Computed values

We ran HSE06 on Si on Ga's site near the interface of amorphous HfO2 on amorphous InGa3Zn2O8 (3.0 Å into the amorphous InGa3Zn2O8 from interface 1) (remark: one site in one model; shallow levels aren't counted) and found that its stable charge state q for any E_F in the a-InGa3Zn2O8 gap is 1 e.
We ran HSE06 on Ga-site Ti near the a-Al2O3/a-InGa3Zn2O8 interface (in the amorphous InGa3Zn2O8, 2.2 Å away from interface 1) (remark: one site in one model; shallow levels aren't counted) and found that its stable charge state q for any E_F in the a-InGa3Zn2O8 gap is 1 e.